Calculated properties

1. Hf1 Se3 Te3 Zr2, Br dopant on a Te site (Br_Te) (site 3 of 3) in a sheet, 1 of 9 replaced: HSE06 WF 4.79 eV
2. Sc5SbSe5 [C2/m], (100) surface, 11.5 Å film: HSE06 WF 3.81 eV